## Ti<sub>5</sub>ReMo<sub>2</sub> [Pmm2]
PBEsol results
density of states N(E) averaged over approximately E<sub>F</sub> ± 0.4 eV: 1.374 states/eV per atom
isotropic shear modulus μ (Hill approximation): 49.33 GPa
Young's modulus (Voigt–Reuss–Hill average): 134.4 GPa
max. Γ phonon freq. (computed cell): 273.6 cm⁻¹
ΔE<sub>mix</sub> vs. Pmm2 Ti<sub>5</sub>Mo<sub>3</sub> and Pmm2 Ti<sub>5</sub>Re<sub>3</sub>: 1.064 meV per atom
Voigt-Reuss-Hill Poisson ratio ν<sub>VRH</sub>: 0.363

## Hg<sub>3</sub>PbTe<sub>4</sub> [Pm-3m]
LDA results
volume: 27.4 Å³/atom

## NaAgO [Cmme], neutral Na vacancy (V<sub>Na</sub>), 24-atom supercell, referenced to the pure elements
vdW-DF3-opt2 results
ΔE<sub>f</sub>: 2.63 eV

## Ru<sub>4</sub>Co [R-3m]
PBEsol results
density of states N(E) averaged over approximately E<sub>F</sub> ± 0.2 eV: 1.232 states/eV per atom
spin polarisation of the electronic states near the Fermi level: -3.32 %
isotropic shear modulus μ (Hill approximation): 182.3 GPa
Young's modulus (Voigt–Reuss–Hill average): 456.0 GPa
single-crystal elastic constant C11: 594.5 GPa
single-crystal elastic constant C12: 188.7 GPa